[MACE-MPA-0 (machine-learned potential)] Hf1 Nb2 O6 (P-3m1, trigonal): G_VRH = 78.71 GPa, modulus of elasticity (Hill average) = 215.9 GPa, elastic stiffness constant C11 = 391.0 GPa, elastic stiffness constant C12 = 202.2 GPa, elastic stiffness constant C13 = 251.7 GPa, elastic stiffness constant C33 = 325.4 GPa
[PET-OMat-S (machine-learned potential)] S1 Se1 Te2 Zn4 (P3m1, trigonal): G_VRH = 23.51 GPa, modulus of elasticity (Hill average) = 60.97 GPa, elastic stiffness constant C11 = 82.09 GPa, elastic stiffness constant C12 = 37.25 GPa, elastic stiffness constant C13 = 27.65 GPa, elastic stiffness constant C33 = 100.0 GPa